bare W(110) versus amorphous Si2N2O with 1.7 NH2, 3.4 OH and 3.4 NH per nm², initial uptake of tetrakis(dimethylamido)hafnium after the inhibitor aniline (100 Pa; a layer with a one-molecule gap in each cell wherever it stays), precursor supplied at 10 Pa / transition-state theory on rev-vdW-DF2//r2SCAN+rVV10 (no better than guessing on published processes) (remark: this method missed its lab check on sticking probabilities; first steps on ideal surfaces, not a film's selectivity; one patch of a glass that a learned potential made; the slab has a lower form; this approach missed its lab check on selectivity; uptake on W(110) may be too high) / log10 of the uptake rate on W(110) over that on Si2N2O (150 °C) 2.5 / log10 of the uptake rate on W(110) over that on Si2N2O (250 °C) 4.5 / log10 of the uptake rate on W(110) over that on Si2N2O (350 °C) 5.9